First-principles data

crystal; space group; system; method; volume per atom [Å^3/atom]
ordered Zr0.25Ti0.75O2; No. 6; uniaxially strained by +1% along [100]; PBEsol; 17.6
Ba2H3NSe6; No. 189; -; PBE; 25.1
copper zinc oxide CuZn2O3; No. 8; -; PBEsol; 11.6
wurtzite Si0.5Ge0.5; No. 186; -; LAK; 22.0
ordered Hf0.75Zr0.25Mo2; No. 160; (0001) in-plane biaxial strain of +1.6%; PET-OMAD-S (machine-learned potential); 17.8
Pt-Co-Pd compound PtCoPd; No. 156; -; EAM (force field); 13.6
barium magnesium selenide BaMgSe2; No. 166; -; MACE-MPA-0 (machine-learned potential); 28.4
ordered PbZr0.5Ti0.5O3; No. 87; (001) in-plane biaxial strain of +0.8%; PET-OMat-S (machine-learned potential); 13.6
2H-SnS2; No. 164; (0001) in-plane biaxial strain of -1.6%; r2SCAN+D3(BJ); 22.5
Ru-Rh-Al compound RuRhAl2; No. 123; under 12 GPa; PBEsol; 12.5
Lu2GaScS6; P-6m2; -; MACE-MPA-0 (machine-learned potential); 22.8
Li-Ag-Sn compound Li3Ag3Sn2; No. 160; -; PBE; 18.3